DFT results

HISS predicts that V_O + H near the interface of amorphous Al2O3 on beta-Ga2O3(-201) (1.4 Å deep in a-Al2O3, measured from interface 1) (remark: one site in one model; shallow levels aren't counted; the passivant doesn't stay bonded at the defect; its depth differs with its charge) has a ground-state charge q at the p-type limit (E_F = VBM) of β-Ga2O3 of 3 e and a favoured charge state q at E_F = E_CBM of β-Ga2O3 of 1 e.